{"compound": "half-Heusler TmPtSb", "method": "r2SCAN", "energy offset between the first and second valence bands [eV]": 0.00}